{"compound": "Hf2S2TeSe", "space_group": "P3m1", "system": "1 + 1 superlattice", "method": "PBE+D3(BJ)", "formation energy [eV per atom]": -1.38}